Calculated properties

intermetallic Au₂ZrAl in Fm3̄m, #225 by r²SCAN → average Bader charge of Au -1.53 e, average Bader charge of Zr 1.77 e, average Bader charge of Al 1.30 e